Ni₂AsBi (space group P6̄m2), (112̄0) slab, 5.7-Å-thick slab by PBE+rVV10L => N(E) within ~0.2 eV of E_F 0.772 states/eV per atom
HfNbZr4Ti2Si8 (space group Pm) by PW91 => N(E) within ~0.4 eV of E_F 0.378 states/eV per atom
zincblende Si₀.₅Ge₀.₅ (space group F4̄3m) by LDA => volume 20.6 Å³/atom
In3N2As (space group Imm2) by PBEsol => theoretical band-gap energy 0.00 eV
ordered TiGa₀.₂₅Al₀.₇₅ (space group Pmmm), Zr on the Ti site (ZrTi), on 1 of 16 sublattice sites by r2SCAN => substitution energy E_sub 0.08 eV
HfSTe (space group P3m1), neutral Te-on-S antisite defect (TeS) (site 3 of 4), 36 atoms/cell by PBE+D3(BJ) => average outward displacement of the defect's nearest neighbors 0.131 Å, largest atomic shift in the host crystal 0.158 Å
In₈O₁₁N (space group P1), dopant pair: middle by r²SCAN+rVV10 => total spin magnetic moment of the cell 2 μ_B, maximum site-projected spin moment 0.674 μ_B
ordered CdTe₀.₃₇₅Se₀.₆₂₅ (space group Cm) by PET-MAD-S 1.6+D3(BJ) (machine-learned potential) => mixing energy relative to CdTe and CdSe in the P63mc structure 10.93 meV per atom